Calculated properties

With PBEsol, we obtain for a neutral Si vacancy (site 3 of 3) in TaSi3C4 (space group Cm) (24-atom cell, from the pure elements) (remark: doubtful: a label or description may not fit the structure that was computed) an energy of formation of 0.94 eV.
With PBEsol, we obtain for a neutral As-site vacancy (V_As) (next to 4 In) in In₂Al₂PAs₃ (space group R3m) (32-atom simulation cell, with respect to the elemental phases) an energy of formation of 2.08 eV.
With PET-OMAD-S (machine-learned potential), we obtain for a neutral W-site vacancy (V_W) (next to 1 Se, 5 Te and 2 W) in W₂Mo₂SeTe₇ (space group Pm) (24-atom simulation cell, with respect to the elemental phases) (remark: doubtful: it includes the strain energy of another functional's geometry) an energy of formation of 1.40 eV.
Calculations on a neutral Ta-site vacancy (V_Ta) in TaSbO₅ (space group Amm2) (28-atom simulation cell, with respect to the elemental phases) with MACE-MPA-0+D3(BJ) (machine-learned potential) yield an energy of formation of 16.97 eV.
With PBE, we obtain for the neutral C self-interstitial (Cᵢ) in HfTa₂Mo₂C₅ (space group C2/m) (30-atom simulation cell, with respect to the elemental phases) an energy of formation of 4.26 eV.
Calculations on the neutral In self-interstitial (Inᵢ) in InGaO₃ (space group R3̄) (40-atom simulation cell, with respect to the elemental phases) with LDA (remark: doubtful: it includes the strain energy of another functional's geometry) yield an energy of formation of 4.37 eV.
With AM05, we obtain for a neutral O-site vacancy (V_O) in α-cristobalite SiO₂ (in the silicon-rich limit, using a cell of 24 atoms) (remark: doubtful: it includes the strain energy of another functional's geometry) an energy of formation of 0.97 eV.
Calculations on a neutral N vacancy (site 2 of 12) in In4YGaAl6N12 (space group P1) (24-atom cell, from the pure elements) with PET-OMat-S (machine-learned potential) yield an energy of formation of 2.94 eV.
With PBEsol, we obtain for a neutral Zr-site vacancy (V_Zr) in ZrTiNbN₃ (space group Imm2) (30-atom simulation cell, with respect to the elemental phases) an energy of formation of 2.92 eV.
Calculations on the neutral O self-interstitial (Oᵢ) in cuprite (Cu₂O) (in the copper-rich limit, using a cell of 24 atoms) with PET-OMat-S (machine-learned potential) yield an energy of formation of 1.19 eV.
With LDA, we obtain for a neutral As-on-P antisite in Al2PAs (space group R3m) (28-atom cell, from the pure elements) (remark: doubtful: it includes the strain energy of another functional's geometry) an energy of formation of 0.16 eV.
Calculations on a neutral Mg vacancy (site 1 of 2) in Mg3ZnO4 (space group C2/m) (32-atom cell, from the pure elements) with PBE+D3 (remark: doubtful: it includes the strain energy of another functional's geometry) yield an energy of formation of 8.01 eV.
Calculations on a neutral S-site vacancy (V_S) in GeS (space group R3m) (in the germanium-rich limit, using a cell of 32 atoms) with PBEsol (remark: doubtful) yield an energy of formation of 1.38 eV.
Calculations on a neutral P vacancy in rock-salt SnP (space group Fm-3m) (32-atom cell, P-rich) with revPBE (remark: doubtful: it includes the strain energy of another functional's geometry) yield an energy of formation of 0.68 eV.
With MACE-MPA-0 (machine-learned potential), we obtain for a neutral Si-on-Ni antisite in NiSi2 (space group Fm-3m) (24-atom cell, Ni-rich) an energy of formation of 3.47 eV.
With MACE-MPA-0+D3(BJ) (machine-learned potential), we obtain for a neutral Zr vacancy in HfZrO4 (space group P-4m2) (24-atom cell, from the pure elements) an energy of formation of 16.14 eV.
Calculations on a neutral Al-site vacancy (V_Al) in In₆Al (space group C2/m) (in the aluminum-rich limit, using a cell of 35 atoms) with LDA (remark: doubtful: it includes the strain energy of another functional's geometry) yield an energy of formation of 0.09 eV.
With MACE-MPA-0 (machine-learned potential), we obtain for a neutral Al-site vacancy (V_Al) (6-fold site) in YScAlN₃ (space group Pm) (24-atom simulation cell, with respect to the elemental phases) an energy of formation of 6.75 eV.
With PBEsol, we obtain for a neutral Se-on-Te antisite defect (Se_Te) in Cd₄S₂SeTe (space group Pm) (32-atom simulation cell, with respect to the elemental phases) an energy of formation of -0.54 eV.
Calculations on a neutral S vacancy in WHfS2Te2 (space group P-6m2) (24-atom cell, from the pure elements) with PBE (remark: doubtful: it includes the strain energy of another functional's geometry) yield an energy of formation of 2.10 eV.
Calculations on a neutral N-on-C antisite in Ti3CN2 (space group C2/m) (30-atom cell, from the pure elements) with PET-MAD-S 1.6 (machine-learned potential) yield an energy of formation of -1.75 eV.
With r²SCAN, we obtain for the neutral H interstitial (Hᵢ) in TiMoCo₆ (space group P6̄m2) (24-atom simulation cell, with respect to the elemental phases) an energy of formation of 0.06 eV.
With PET-OMat-S (machine-learned potential), we obtain for a neutral Ga-on-In antisite defect (Ga_In) in InGa₃N₄ (space group P6₃mc) (48-atom simulation cell, with respect to the elemental phases) an energy of formation of -1.13 eV.
Calculations on a neutral Cd-site vacancy (V_Cd) (site 2 of 3) in Cd₃ZnS₄ (space group P3m1) (-2.4% biaxial strain in the (0001) plane of the ordered structure, 32-atom supercell, referenced to the pure elements) with RPBE (remark: doubtful: it includes the strain energy of another functional's geometry) yield an energy of formation of 2.28 eV.